{"formula": "(010) As1 B3 P1 Sb1 surface", "sg": "Cm, no. 8", "case": "6.8-Å-thick slab", "xc": "HSE", "electron affinity (EA) [eV]": 4.52}
{"formula": "(100) Ga4 In1 P4 Sb1 surface", "sg": "Imm2, no. 44", "case": "6.0-Å-thick slab", "xc": "GGA-PBEsol", "electron affinity (EA) [eV]": 4.84}
{"formula": "(100) Ag1 Br2 I1 surface", "sg": "C2/m, no. 12", "case": "7.4-Å-thick slab", "xc": "GGA-PBEsol", "electron affinity (EA) [eV]": 4.95}
{"formula": "(0001) 1T-Li2NiO2 surface", "case": "9.9-Å-thick slab", "xc": "HSE12s", "electron affinity (EA) [eV]": 0.93}
{"formula": "(100) Cd4 Se5 Sn1 surface", "sg": "I4/mmm, no. 139", "case": "4.0-Å-thick slab", "xc": "EV93", "electron affinity (EA) [eV]": 3.42}
{"formula": "(010) Ge1 Si2 Sn1 surface", "sg": "Fmm2, no. 42", "case": "19.4 Å layer with hydrogen surface passivation", "xc": "r²SCAN", "electron affinity (EA) [eV]": 3.87}
{"formula": "LiLaAg2P2", "sg": "P-3m1", "case": "(10-10) surface, 14.8 Å film", "xc": "r²SCAN", "electron affinity (EA) [eV]": 4.35}
{"formula": "(001) Br4 Hg1 Tl2 surface", "sg": "C2/m, no. 12", "case": "7.4-Å-thick slab", "xc": "HSE", "electron affinity (EA) [eV]": 2.89}
{"formula": "BaSn2Te3", "sg": "C2/c", "case": "(100) surface, 14.0 Å film", "xc": "TPSS", "electron affinity (EA) [eV]": 4.31}
{"formula": "(010) Bi1 Lu1 O4 surface", "sg": "C2/c, no. 15", "case": "5.5-Å-thick slab", "xc": "PBEsol+D3(BJ)", "electron affinity (EA) [eV]": 5.69}
{"formula": "(001) thallium(I) astatide surface", "sg": "Fm-3m, no. 225", "case": "14.0-Å-thick slab", "xc": "HLE17", "electron affinity (EA) [eV]": 3.28}
{"formula": "(010) C2 K1 Rb1 surface", "sg": "Pnma, no. 62", "case": "5.7-Å-thick slab", "xc": "r²SCAN+D3(BJ)-ATM", "electron affinity (EA) [eV]": 0.47}
{"formula": "(001) gallium(III) phosphide surface", "sg": "P4_2/mnm, no. 136", "case": "7.7-Å-thick slab", "xc": "SCAN+rVV10", "electron affinity (EA) [eV]": 4.06, "measured": "GaP (F-43m): electron affinity = 4 eV (300 K)"}
{"formula": "GaAl2P2Sb", "sg": "I-4m2", "case": "(100) surface, 10.0 Å film", "xc": "r²SCAN", "electron affinity (EA) [eV]": 4.38}
{"formula": "CuMoO4-III", "sg": "P-1", "case": "(001) surface, 17.4 Å film", "xc": "r²SCAN", "remark": "not the ground state", "electron affinity (EA) [eV]": 6.22}
{"formula": "(110) Pb2 S1 Se3 Sn2 surface", "sg": "P4mm, no. 99", "case": "11.9-Å-thick slab", "xc": "HSE", "electron affinity (EA) [eV]": 3.23}
{"formula": "(11-20) Al1 As3 Ga4 Sb2 surface", "sg": "R3m, no. 160", "case": "8.3-Å-thick slab", "xc": "GGA-PBEsol", "electron affinity (EA) [eV]": 4.10}
{"formula": "(001) Gd1 O4 Ru1 surface", "sg": "P2_1/c, no. 14", "case": "7.2-Å-thick slab", "xc": "GGA-PBEsol", "remark": "not the ground state; doubtful", "electron affinity (EA) [eV]": 4.40}
{"formula": "(100) Na2 O4 P1 Tl1 surface", "sg": "I-42m, no. 121", "case": "8.4-Å-thick slab", "xc": "HSE", "electron affinity (EA) [eV]": 3.23}
{"formula": "(110) lead diselenide surface", "sg": "Pa-3, no. 205", "case": "10.1-Å-thick slab", "xc": "GGA-PBEsol", "electron affinity (EA) [eV]": 3.44}
{"formula": "W2Mo3S9Se", "sg": "Cm", "case": "sheet, 2 layers", "xc": "HSE06+D3(BJ)", "remark": "doubtful", "electron affinity (EA) [eV]": 3.95}
{"formula": "KCNS", "sg": "Pbcm", "case": "(010) surface, 9.9 Å film", "xc": "r²SCAN", "electron affinity (EA) [eV]": 1.48}
{"formula": "(100) H1 Na2 P1 Zn1 surface", "sg": "P2_1/m, no. 11", "case": "12.0-Å-thick slab", "xc": "GGA-PBEsol", "electron affinity (EA) [eV]": 1.14}
{"formula": "(001) Al1 Ga2 O6 Sc1 surface", "sg": "C2/c, no. 15", "case": "10.3-Å-thick slab", "xc": "r²SCAN+rVV10", "electron affinity (EA) [eV]": 3.66}